First-principles data

formula; system; theory; remark; dissociation energy (T = 0 K) [eV]
gas-phase dissociation TiCp(OMe)2⁻ → Ti(OMe)2⁻ + Cp; -; ωB97M-V//ωB97X-D3(BJ); "not checked against measurements; a ground state's spin is unsure; more diffuse functions might bind the anion more; the ion is at best metastable"; 3.41
breakup of free SiF3(NH3)⁻ (a cluster of weakly interacting fragments) into the SiF3⁻ anion and neutral NH3; -; ωB97M-V//ωB97X-D3(BJ); not checked against measurements; 0.28
Pd(OH)2⁺ → Pd(OH)⁺ + OH (gas phase); -; ωB97M-V//ωB97X-D3(BJ); not checked against measurements; 1.59
the gas-phase dissociation SiCl(OH)3⁺ → SiCl(OH)2 + OH⁺; -; ωB97M-V//ωB97X-D3(BJ); not checked against measurements; 7.79
the gas-phase dissociation Rh(acac)(cod)⁻ → Rh(acac)⁻ + cod; acac: acetylacetonato, cod: 1,5-cyclooctadiene; ωB97M-V//ωB97X-D3(BJ); "not checked against measurements; a ground state's spin is unsure; spin-contaminated; the ion is at best metastable"; 2.96
the gas-phase dissociation Si(OH)(OMe)2⁺ → Si(OMe)2⁺ + OH; -; ωB97M-V//ωB97X-D3(BJ); not checked against measurements; 5.65
gas-phase dissociation Te(NHMe)2⁻ → Te(NHMe)⁻ + NHMe; -; ωB97M-V//ωB97X-D3(BJ); not checked against measurements; 0.65
OH⁻ loss from LaH2(OH)⁻ to form LaH2 in the gas phase; -; ωB97M-V//ωB97X-D3(BJ); not checked against measurements; 4.35
gas-phase dissociation GaCl2(Me-amd)⁻ (rearranged) → GaCl2 + Me-amd⁻; Me-amd: N,N'-dimethylacetamidinato; ωB97M-V//ωB97X-D3(BJ); not checked against measurements; 2.82
gas-phase dissociation Ir(C5Me5)(CO)2⁺ → Ir(CO)2⁺ + C5Me5; -; ωB97M-V//ωB97X-D3(BJ); "not checked against measurements; a ground state's spin is unsure"; 5.90
the gas-phase dissociation GeF2(OH)⁺ → GeF(OH) + F⁺; -; ωB97M-V//ωB97X-D3(BJ); not checked against measurements; 11.06
gas-phase dissociation Zr(OMe)4(CO)⁻ → Zr(OMe)3(CO) + OCH3⁻; -; ωB97M-V//ωB97X-D3(BJ); not checked against measurements; 3.30
gas-phase dissociation SbPhCl2⁻ → SbPhCl⁻ + Cl; -; ωB97M-V//ωB97X-D3(BJ); not checked against measurements; 3.41
fragmentation of gaseous YOF⁺ to YF⁺ and a neutral O atom; -; ωB97M-V//ωB97X-D3(BJ); not checked against measurements; 4.27
gas-phase dissociation Nb(NtBu)F2⁺ → NbF2⁺ + NtBu; -; ωB97M-V//ωB97X-D3(BJ); not checked against measurements; 5.34
the gas-phase dissociation TeMeBr⁺ → TeMe⁺ + Br; -; ωB97M-V//ωB97X-D3(BJ); not checked against measurements; 2.21
the gas-phase dissociation Cu(acac)(NCMe)⁺ → Cu(NCMe)⁺ + acac; NCMe: acetonitrile, acac: acetylacetonato; ωB97M-V//ωB97X-D3(BJ); "not checked against measurements; the double hybrid and the other functionals disagree"; 3.02
gas-phase dissociation Ge2⁺ → Ge⁺ + Ge; parent molecule: digermanium; ωB97M-V//ωB97X-D3(BJ); "not checked against measurements; an atom's spin-orbit lowering may be too small"; 2.70
the gas-phase dissociation CoH(CO)2⁻ → Co(CO)2 + H⁻; -; ωB97M-V//ωB97X-D3(BJ); "not checked against measurements; the double hybrid and the other functionals disagree"; 2.65
the gas-phase dissociation TiF3(NH2)⁻ → TiF2(NH2) + F⁻; -; ωB97M-V//ωB97X-D3(BJ); not checked against measurements; 3.59
gas-phase bond cleavage in SnH2(NH2)⁻ yielding SnH(NH2) + H⁻; -; ωB97M-V//ωB97X-D3(BJ); not checked against measurements; 2.49
the gas-phase dissociation SiH2Cl2⁻ → SiHCl2⁻ + H; -; ωB97M-V//ωB97X-D3(BJ); not checked against measurements; 1.73
reaction IrClBr3⁺(g) → IrClBr2(g) + Br⁺(g); -; ωB97M-V//ωB97X-D3(BJ); not checked against measurements; 4.31
reaction Co(CO)(NO)(N2)⁺(g) → Co(NO)(N2)(g) + CO⁺(g); -; ωB97M-V//ωB97X-D3(BJ); "not checked against measurements; spin-contaminated"; 8.46
gas-phase dissociation AlMe2(NEt2)⁻ → AlMe(NEt2) + CH3⁻; -; ωB97M-V//ωB97X-D3(BJ); "not checked against measurements; the ion is at best metastable"; 3.32
reaction NbOCl2⁺(g) → NbCl2(g) + O⁺(g); -; ωB97M-V//ωB97X-D3(BJ); not checked against measurements; 12.27
fragmentation of gaseous TiCl3(NH2)⁺ to TiCl2(NH2)⁺ and a neutral Cl atom; -; ωB97M-V//ωB97X-D3(BJ); not checked against measurements; 2.18
gas-phase dissociation YCl2(NEtMe)⁻ → YCl2⁻ + NEtMe; -; ωB97M-V//ωB97X-D3(BJ); not checked against measurements; 3.14
the gas-phase dissociation TaCl5(py)⁺ → TaCl4(py)⁺ + Cl; py: pyridine; ωB97M-V//ωB97X-D3(BJ); not checked against measurements; 0.71
gas-phase dissociation HfH(iPr)3⁻ → Hf(iPr)3 + H⁻; -; ωB97M-V//ωB97X-D3(BJ); "not checked against measurements; the ion is at best metastable"; 2.76
WCl4⁻(g) → WCl3⁻(g) + Cl(g); -; ωB97M-V//ωB97X-D3(BJ); not checked against measurements; 4.25
gas-phase dissociation Te(OH)(OEt)⁺ → Te(OH)⁺ + OEt; -; ωB97M-V//ωB97X-D3(BJ); "not checked against measurements; a structure keeps a stray imaginary mode"; 2.87